- [Mn(CH₂N₅)(H₂O)₅]⁺ cation in water, octahedral, sextet, ligand bound by 1 ring N; ligand, in any protonation state: 5-aminotetrazolate: B3LYP-D4/C-PCM with no outer waters bond distance from Mn to the endocyclic N atom of the ligand 2.192 angstrom, shortest bond distance between manganese and an aqua ligand 2.195 angstrom, longest Mn–O(H2O) bond 2.257 angstrom